At the PBE level, H in Pd with 1000 ppm vacancies at 150 °C shows a diffusion barrier of 0.251 eV and a trap binding energy of 0.150 eV.